1. ZrV2CuN (P4/mmm, #123): mBEEF average DOS within approximately ±0.2 eV of the Fermi level 0.607 states/eV per atom
2. Nb2VW (Fm-3m): optPBE-vdW average volume per atom 16.6 A^3/atom
3. Ga2Al5P4Bi3 (R3m, #160): r²SCAN+D3(BJ) calculated E_gap 0.00 eV
4. Nb2NiAl3 (P6_3/mmc, #194): hybrid DFT (HSE06) bulk modulus 170 GPa